DFT results

crystal, space group, system, method, remark, result
zinc-blende cadmium telluride, -, "pair made of Cl substituting for Te and a H interstitial, charge 0, atom: Cl with 3 Cd at 2.62 to 3.22 Å, part of the defect", HSE06 ΔSCF on r2SCAN geometries, "such values missed their lab check, which had only other elements", Cl 2p XPS chemical shift vs. Cl on the Te site (q = +1) -0.77 eV
alpha-alumina, "R-3c, No. 167", "pair made of Ca substituting for Al and Cl substituting for O, charge 0, atom: Cl with 3 Al at 2.13 to 2.24 Å, 1 Ca at 2.49 Å and 5 O at 2.70 to 2.73 Å, part of the defect", HSE06 ΔSCF on r2SCAN geometries, "such values missed their lab check, which had only other elements", Cl 2p XPS chemical shift vs. Cl on the O site (q = +1) -0.82 eV